Simulation summary

At the r2SCAN meta-GGA level, YScPd2Ga2 (space group P-3m1) shows an interband ε2 (0.5 eV) of 64, an interband ε2 (0.75 eV) of 28, an interband ε2 (1 eV) of 24, an interband ε2 (1.25 eV) of 23, an interband ε2 (1.5 eV) of 15 and an interband ε2 (2 eV) of 12.
At the r2SCAN+rVV10 level, C32H36FeN4 (space group P-1) shows a bulk over shear modulus of 2.80, a longitudinal sound speed of 3.74 km/s, a transverse sound speed of 1.84 km/s, a mean sound speed of 2.06 km/s, a Debye temperature of 303 K and a minimum lattice thermal conductivity of 1.0 W/(m K).
According to r2SCAN meta-GGA, EuGe(BO3)2 (space group R-3) has a mean Bader basin volume (Eu) of 18.1 Å³, a mean Bader basin volume (Ge) of 5.9 Å³, a mean Bader basin volume (B) of 1.6 Å³ and a mean Bader basin volume (O) of 13.5 Å³.
At the r2SCAN+rVV10 level, RbHfSe2F (space group P2_1/m) shows a distance to the next valence band of 0.17 eV.
At the HSE06 hybrid DFT level, ordered CaZr0.25Ti0.75SiO5 (space group P-1) shows a calculated band gap of 4.85 eV.
At the r2SCAN meta-GGA level, Cs2GeO3 (space group P21/c) shows a mean Bader basin volume (Cs) of 35.9 Å³, a mean Bader basin volume (Ge) of 8.5 Å³ and a mean Bader basin volume (O) of 18.4 Å³.
According to HSE06 hybrid DFT, AgP10 (space group P-1) has a calculated band gap of 1.66 eV.
According to r2SCAN+rVV10, PdSb2S4 (space group P2_1/c) has an elastic constant (C46) of -1.3 GPa.